Calculated properties

[r²SCAN] low-density a-InGaZnO₄ model with ρ = 5.53 g·cm⁻³, Ga atom (bonded to 4 O; 3.82 Å from the defect) at an O vacancy (charge +2; the missing O was bonded to 1 Ga and 2 Zn; nearest metals Zn at 2.3 Å, Ga at 2.3 Å, Ga at 3.0 Å, Zn at 3.2 Å and Ga at 3.8 Å) (remark: not checked against measurements; a learned potential made the glass; includes a lasting rearrangement of the glass; without the cell's charged background, about 0.2 eV higher per unit of positive charge; with the core hole its sign may differ): initial-state Ga 1s core-level shift (CLS) from the mean Ga binding energy in the defect-free film = 0.13 eV, Ga 1s binding energy shift in the initial-state approximation, relative to the same atom without the defect = -0.09 eV